First-principles data

formula  symmetry  system  method  E_surf [J m-2]
SrRhO6At  P312  (11-20) facet, 5.4 Å thick film  r2SCAN  0.7